Simulation summary

crystal & case & method & result \\
\hline
the transition state of the gas-phase protolysis VCl4 + HN(CH3)2 → V(N(CH3)2)Cl3 + HCl & doublet path & ωB97X-D3(BJ) & breaking V–Cl bond length 2.87 Å; bond order (Mayer) of the V–Cl bond undergoing cleavage 0.35; breaking H–N bond length 1.39 Å; bond order (Mayer) of the H–N bond undergoing cleavage 0.26; interatomic distance R(V-N) of the incipient bond 1.88 Å; Mayer bond order of the forming V-N bond 0.94 \\
reactant complex of the protolysis reaction VOCl3 + (CH3)2NNH2 → VO(CH3N(CH3)NH)Cl2 + HCl in the gas phase & singlet & ωB97X-D3(BJ) & V-Cl internuclear distance for the bond broken in going from reactants to products 2.21 Å; MBO(V–Cl) for the bond broken during the reaction 0.97; H-N internuclear distance for the bond broken in going from reactants to products 1.02 Å; MBO(H–N) for the bond broken during the reaction 0.97; r_V–N (bond formed during the reaction) 2.27 Å; Mayer bond order of the new V–N bond made by the reaction 0.51 \\